Calculated properties

SrCa4CdSe6 (C2/m), -2.4% biaxial strain in the (010) plane / r2SCAN meta-GGA / lattice constant a 7.096 Å / lattice constant b 12.94 Å / lattice constant c 7.091 Å / density 4.502 g/cm³ / mean distance to the nearest neighbour 2.862 Å / shortest distance from Se to its first shell of neighbours 2.741 Å
CaCdMgSi$_{2}$ (I$\bar{4}$m2) / PET-MAD-S 1.6 (machine-learned potential) / volume 21.0 Å³ per atom
K$_{2}$GaAlO$_{4}$ (P2/m) / HSE06 hybrid DFT / computed smallest direct gap 5.757 eV
TlSrSCl (R3m) / DFT (PBEsol) / formation energy -1.59 eV per atom